MoN in Pnma, V migration by the vacancy mechanism, on Mo's site, paired with a vacancy of Mo, axes b < c < a
functional: RPBE on r²SCAN geometries
remark: not checked against measurements; the perfect host can distort, which makes this less sure; activation energies built on it missed their lab check
activation energy for migration in the [010] direction: 2.24 eV
upper-bound migration barrier for diffusion in the (100) plane: 2.41 eV
upper bound on the barrier to 3D long-range migration, Em: 2.84 eV
highest saddle-point energy for solute jumps, relative to the most stable solute–vacancy pair: 2.11 eV